First-principles data

r2SCAN+rVV10 run on La2SiBr2 (P-3m1) finished: nearest-neighbour La–Si distance = 3.06 Å, nearest-neighbour La–Br distance = 3.09 Å
r2SCAN with HSE06 band edges run on Cu2In2TeS3 (C2), substitutional Sn impurity at the In site (Sn(In)), at the allowed chemical potentials that minimize its formation energy finished: energy of defect formation with the Fermi level at the gap centre = 0.36 eV
DFT-r2SCAN run on Ba3CrO6 (Cmc2_1), neutral Cr vacancy defect (Vac(Cr)), Cr-rich regime finished: total magnetic moment change ΔM = 0.0 Bohr magnetons
DFT-r2SCAN run on Sr2Rh3Ir (0001) (R-3m), outermost layer Ir, subsurface Sr finished: work function = 3.03 eV
DFT-r2SCAN run on ditungsten carbide (W2C) (P-31m), neutral W vacancy defect (Vac(W)), W-rich regime finished: E_form = 1.40 eV
r2SCAN+rVV10 run on In7AlSb8 (F-43m), (100) surface, ending in half a plane of In over 4 Sb finished: mean of the two principal surface stresses (tension positive) = 0.4 N/m
DFT-r2SCAN run on ErCuIn (P-62m), (10-10) surface, ending in ErCuIn over In finished: work function = 4.05 eV
DFT-HSE06 run on indium phosphide (InP), Zn–Zn defect pair (Zn(In)–Zn(In)) (remark: the host may rearrange around Zn_In–Zn_In(0)) finished: (0/2−) level relative to the valence band maximum = 0.24 eV, (0/2−) level's depth below the conduction band minimum = 1.11 eV
r2SCAN with HSE06 band edges run on HP2-silicon disulfide, substitutional B impurity at the Si site (B(Si)), Wyckoff position 4e (0.06, 0.14, 0.34), at the chemical potential limit most favorable to the defect (remark: further charges may be stable) finished: energy of defect formation with the Fermi level at the gap centre = 0.77 eV
r2SCAN+rVV10 with HSE06 band edges run on Ag2CdSnSeS3 (Cm), interstitial H atom (H(i)) finished: (+/0) level relative to the valence band maximum = 1.11 eV, (+/0) level's depth below the conduction band minimum = 0.02 eV
r2SCAN+rVV10 on a learned potential's paths run on indium antimonide (InSb), interstitial Sb diffusion, path: the easiest finished: migration barrier = 0.19 eV
r2SCAN with HSE06 band edges run on Mg2C3 (C2/m), P on C's site, site 4i at 0.2 0 0.24, in the growth that favours it most (remark: further charges may be stable) finished: ΔE_f(q = +1) with the Fermi energy at the VBM = 1.71 eV, ΔE_f(q = 0) with the Fermi energy at the VBM = 3.09 eV, ΔE_f(q = -1) with the Fermi energy at the VBM = 4.29 eV